At the HSE06 ΔSCF on r²SCAN+rVV10 geometries level, an N atom (in C4H12HfN2; bonded to 2 C and Hf) of the adsorbed product of the step O-H* + O-Hf(NMe2)3* → (O)2Hf(NMe2)2* + HNMe2 (earlier: Hf(NMe2)4 binds at O-H and loses NMe2 as HNMe2) on a-HfO2 with OH coverage of 6.7 nm⁻² (coverage 0.84 per nm²) (remark: its lab check passed, but had no case like this; one small patch, and a learned potential made the glass; the product may have lower forms) shows a N 1s core ionization energy (relative to the vacuum level of the surface with no adsorbate, calibrated using one experimental peak) of 402.08 eV.